formula	symmetry	system	method	result
FeBiTe	P2₁/c, #14	-	MS0	volume 21 Å³/atom
CsRbTeF₆	P3, #143	(0001)-plane biaxial strain: +1%	PBEsol	static permittivity 10
BiMoN₃	Cmcm, #63	(001)-plane biaxial strain: -1%	TASK	calculated band gap 0.7 eV
CdHfN₂	R3̄m, #166	biaxially strained by +1.6% in the (0001) plane, cell otherwise fixed	SCAN+rVV10	energy relative to the unstrained cell 9.511 meV/atom; mean in-plane stress, positive in tension 8.178 GPa